DFT results

According to r²SCAN+rVV10 with HSE06 band edges, a film of InNbO₄(110) (P2/c) on BN(110) (F4̄3m) has a valence offset (film less substrate) of -1.76 eV and a conduction offset (film less substrate) of -2.69 eV.
At the r²SCAN with HSE06 band edges level, Al₂O₃ with a crystalline WZr overlayer, with 2 O/nm² at the interface (remark: a learned potential made the glass; doubtful) shows a hole barrier of 4.567 eV.
At the HSE06 + SOC level, the Zn₀.₉₃₇₅Cd₀.₀₆₂₅Se₀.₁₈₇₅Te₀.₈₁₂₅/Hg₀.₃₇₅Cd₀.₆₂₅S₀.₆₂₅Se₀.₀₆₂₅Te₀.₃₁₂₅ heterojunction (substrate: GaSb(001)) shows an electron barrier from the first layer into the second of -1.300 eV, a hole barrier from the first layer into the second of 0.279 eV, a calculated first layer's gap of 1.730 eV and a calculated second layer's gap of 0.709 eV.
At the r²SCAN+rVV10 with HSE06 band edges level, the YSi₂(101) (I4₁/amd)/ZrO₂(111) (Fm3̄m) interface (remark: this method failed a lab check: a barrier's change between two metals on one substrate) shows an electron barrier of 0.68 eV and a hole barrier of 4.31 eV.
According to r²SCAN+rVV10, Cr(110)/NiSi(111) has a spacing of 1.79 Å.
At the r²SCAN+rVV10 level, Ni(111)/SnO₂(101) shows a spacing of 1.48 Å.
According to r²SCAN+rVV10, the LaOF(001) (P4/nmm)/1L MoS₂ interface (remark: this method missed its lab check) has a static permittivity of the film along the normal of 10.7.
According to r²SCAN+rVV10, P-4m2 InGaP2(100) [zincblende (110)] on P-42m AgIn5Se8(001) has a work of separation of 0.38 J/m², a shortest distance across of 2.43 Å and an interface dipole of -0.24 eV.
At the r²SCAN+rVV10 with HSE06 band edges level, I-42d AgGaS2(101) on I-42d AgAlS2(101) (remark: not checked against measurements) shows a valence offset (film less substrate) of 0.34 eV and a conduction offset (film less substrate) of -0.58 eV.
According to r²SCAN+rVV10 with HSE06 band edges, Ni(001)/MgTiO₃(101̄4) has an electron barrier of 1.21 eV.
According to dielectric-dependent PBE0, the B₂Hf₂O₇/InP interface (remark: a learned potential made the glass; this method failed its lab check) has a calculated insulator gap of 7.323 eV.
At the a dielectric-dependent hybrid + SOC level, the BaZrO₃/BaHf₀.₅Ti₀.₅O₃ heterojunction (substrate: BaZrO₃(001)) shows a hole barrier from the first layer into the second of -0.364 eV, a calculated first layer's gap of 5.163 eV and a calculated second layer's gap of 3.993 eV.
According to r²SCAN, Bi substituting for Ge at the NiGe(010)/Ge(001) interface (1.55·10¹⁴ at./cm²) (remark: the Fermi level reaches a band edge; an idealized interface; this method failed its lab check) has an electron barrier of 0.23 eV and a hole barrier of 0.13 eV.
At the r²SCAN+rVV10 level, Pb(111) on MgAl2O4(001) (spinel structure) (remark: this method failed a lab check: a work of adhesion's change between two substrates) shows a work of separation of 0.40 J/m², a work of adhesion (at most twice the metal's surface energy) of 0.40 J/m² and a contact angle of 98 degrees.
According to r²SCAN, Al₂O₃ with a crystalline ScTaN₂ overlayer, with 4.5 O/nm² at the interface (remark: a learned potential made the glass; this method failed its lab check) has an effective work function of 5.074 eV.
According to r²SCAN+rVV10, the CoB(110) (Pnma)/TaC(100) (Fm3̄m) interface has a work of separation of 3.20 J/m², a shortest distance across of 1.60 Å and a contact potential of 1.66 eV.